gas-phase dissociative ionization e⁻ + SnMeCl → SnCl + CH3⁺ + 2 e⁻
functional: ωB97M-V//ωB97X-D3(BJ)
remark: not checked against measurements
thermodynamic threshold energy at 0 K: 12.11 eV

gas-phase dissociative ionization e⁻ + SbH2Ph → SbHPh + H⁺ + 2 e⁻
functional: ωB97M-V//ωB97X-D3(BJ)
remark: not checked against measurements
thermodynamic threshold energy at 0 K: 16.16 eV

gas-phase electron-impact dissociative ionization e + SOBr2 → SOBr⁺ + Br + 2e
functional: PBE0-D3(BJ)//ωB97X-D3(BJ)
remark: not checked against measurements
thermodynamic threshold energy at 0 K: 11.14 eV

electron-induced loss of a singly charged hydrogen cation from gas-phase InHF leaving neutral InF and 2 free electrons
functional: ωB97M-V//ωB97X-D3(BJ)
remark: not checked against measurements
thermodynamic threshold energy at 0 K: 14.17 eV